Computed values

At the r²SCAN level, the (11-20) surface of Hf2CSe (space group R3m) (8.4 Å film) shows a surface energy γ of 2.12 J/m2.